Simulation summary

According to r²SCAN, Ta diffusion along the Σ9 (221)[1-10] STGB in fcc Cu (remark: this method missed its lab check; may depend on the cell's width) has an activation energy difference relative to bulk diffusion, along the easiest direction of -0.67 eV and a segregation-corrected activation energy difference, Qgb + E_seg − Q_bulk (easiest direction) of -0.98 eV.
At the r²SCAN level, Au self-diffusion along the Σ7 (321)[-111] symmetric tilt grain boundary in fcc Au (remark: this method missed its lab check; may depend on the cell's width) shows an activation energy difference relative to bulk diffusion, along the easiest direction of -0.41 eV.
At the GGA-PBEsol level, Ir self-diffusion along the coherent interface of Ir(111) with Ru(0001) (1:1 coincidence cell, rotation angle 0°, Ru strained by 0.5% and 0.5%) (remark: the same calculation in r2SCAN missed its lab check; an idealized interface; metastable, as the host can rebuild around the defect) shows an activation energy difference relative to bulk diffusion, along the easiest direction of -0.04 eV.
At the GGA-PBEsol level, Ga diffusion along the Σ7(321)[-111] STGB in fcc Al (remark: the same calculation in r2SCAN missed its lab check; may depend on the cell's width) shows an activation energy difference relative to bulk diffusion, along the easiest direction of -0.43 eV and a segregation-corrected activation energy difference, Qgb + E_seg − Q_bulk (easiest direction) of -0.64 eV.
At the GGA-PBEsol level, self-diffusion along a symmetrical (10-11)[1-210] tilt grain boundary in hexagonal close-packed ruthenium (remark: the same calculation in r2SCAN missed its lab check; may depend on the cell's width) shows an activation energy difference relative to bulk diffusion, along the easiest direction of -1.88 eV.
At the r²SCAN level, grain boundary diffusion of O in bcc Mo along the Σ5(210)[001] symmetric tilt boundary (remark: this method missed its lab check; the saddle lies below the minimum in this method, so it's no true barrier) shows an activation energy difference relative to bulk diffusion, along the easiest direction of 0.85 eV and a segregation-corrected activation energy difference, Qgb + E_seg − Q_bulk (easiest direction) of -1.82 eV.
At the RPBE level, Ag self-diffusion along the Σ11 (113)[1-10] symmetric tilt grain boundary in fcc Ag (remark: the same calculation in r2SCAN missed its lab check; may depend on the cell's width) shows an activation energy difference relative to bulk diffusion, along the easiest direction of -0.43 eV.
At the GGA-PBEsol level, W self-diffusion along the Σ19 (116)[1-10] symmetric tilt grain boundary in bcc W (remark: the same calculation in r2SCAN missed its lab check; may depend on the cell's width) shows an activation energy difference relative to bulk diffusion, along the easiest direction of -3.52 eV.
According to r²SCAN, Al diffusion along the coincidence interface of Cu(111) with Ta-terminated WC-type TaN(0001) (coincidence-site match of 4:3 surface cells, θ = 30°, TaN strain -0.6%, -0.6%) (remark: this method missed its lab check; an idealized interface; may depend on the cell's width) has an activation energy difference relative to bulk diffusion, along the easiest direction of -0.69 eV and a segregation-corrected activation energy difference, Qgb + E_seg − Q_bulk (easiest direction) of -0.87 eV.
At the RPBE level, Al self-diffusion along the coherent interface of Al(111) with Ti-terminated TiN(111) (coincidence-site match of 1:1 surface cells, θ = 0°, TiN strain -5.6%, -5.6%) (remark: the same calculation in r2SCAN missed its lab check; an idealized interface; may depend on the cell's width; the saddle lies below the minimum in this method, so it's no true barrier) shows an activation energy difference relative to bulk diffusion, along the easiest direction of 0.00 eV.
According to r²SCAN, Rh self-diffusion along the coincidence interface of Rh(111) with bcc Ta(110) (6:5 coincidence cell, rotation angle 19.5°, Ta strained by -0.4% and -2.4%) (remark: this method missed its lab check; an idealized interface; metastable, as the host can rebuild around the defect; the defect probably lies lower away from the interface) has an activation energy difference relative to bulk diffusion, along the easiest direction of -0.61 eV.